DFT results

HfIn2 (Cmmm) by r2SCAN -> cell length a 4.309 Å, b 13.54 Å, c-axis length 4.471 Å, ρ 10.39 g cm⁻³, nearest-neighbor distance averaged over all atoms 3.012 Å, shortest interatomic distance 2.953 Å
Ga6RuSr2 (P-3, No. 147) by r2SCAN -> cell length a 6.020 Å, c-axis length 5.836 Å
Li2B2S5 (Cmcm, No. 63), Sb(S) center (site 1 of 3), site fraction 1/30 by HSE06 -> cell length a 15.96 Å, b 6.662 Å, c-axis length 6.945 Å, avg. dopant–NN distance (2 neighbors) 2.205 Å, change in average atomic volume 2.014 %
VZr4C2N3 (Imm2, No. 44) by r2SCAN -> cell length a 3.240 Å, b 4.525 Å, c-axis length 16.13 Å
Pb7SSe4Te2 (Fmm2, No. 42), Al(Pb) center (site 3 of 7), site fraction 1/14 by r2SCAN (remark: doubtful: the k-mesh, or the interpolation on it, may be too coarse) -> cell length a 6.152 Å, b 6.254 Å
AgPd2Mg (P4/mmm, No. 123) by r2SCAN -> cell length a 4.160 Å, c-axis length 3.655 Å
L12 Co3Ta (Pm-3m, No. 221), Hf(Co) center, site fraction 1/24 by r2SCAN -> cell length a 3.639 Å, avg. dopant–NN distance (12 neighbors) 2.662 Å, change in average atomic volume 3.208 %
CsScS2 (R3m) by HSE06 -> cell length a 3.871 Å, c-axis length 23.96 Å, ρ 3.878 g cm⁻³, nearest-neighbor distance averaged over all atoms 2.821 Å, mean interatomic distance between cesium and its 13 nearest neighbouring atoms 3.683 Å
Bi3Sr7O2 (I4/mmm, No. 139), Ba(Sr) center (site 3 of 3), site fraction 1/14 by r2SCAN -> cell length a 5.055 Å, c-axis length 28.95 Å, avg. dopant–NN distance (2 neighbors) 2.647 Å, change in average atomic volume 2.094 %
GaN (P42/mnm, No. 136), Al(Ga) center, site fraction 1/16 by HSE06 -> cell length a 5.457 Å, c-axis length 3.177 Å, avg. dopant–NN distance (4 neighbors) 1.895 Å, change in average atomic volume -0.593 %
Cu, substitutional vanadium dopant, dopant: V, 6.25% by r2SCAN -> cell length a 3.603 Å, avg. dopant–NN distance (12 neighbors) 2.568 Å, change in average atomic volume 2.336 %
Y2Ir2O7 (Fd-3m), S substituting for O (next to 2 Ir), 1 in 28 by r2SCAN -> cell length a 10.24 Å, avg. dopant–NN distance (2 neighbors) 2.157 Å, change in average atomic volume 2.558 %